Calculated properties

Al3 Co2 Fe7 in Immm, No. 71 (ordered Immm structure with 33% unlike-atom pairs) was studied in HSE06 (remark: doubtful: it includes the strain energy of another functional's geometry), where its E − E(Immm order, 67% unlike pairs) equals -44.05 meV/atom.